Computed values

We ran PBEsol on an indium dopant on an aluminum site (In_Al) in Ag4Zn2Al in Cmmm (1 in 4) and found that its energy of substitution is 0.35 eV.
We ran PET-OMat-S (machine-learned potential) on a neutral Ge vacancy in CuGePSe in R3m (28-atom cell, from the pure elements) and found that its ΔEf is 1.79 eV.
We ran HSE06 on Rb2LiRhBr6 in P-3m1 and found that its unit cell dimension a is 7.459 Å, its lattice parameter c is 6.520 Å, its density ρ is 4.018 g/cm^3, its ⟨dNN⟩ is 2.736 Å and its min. internuclear distance is 2.494 Å.
We ran HSE06 on the VMoSi(10-10) surface in P-62m (23.0 Å film) (remark: doubtful: it includes the strain energy of another functional's geometry) and found that its surface energy is 2.64 J m⁻².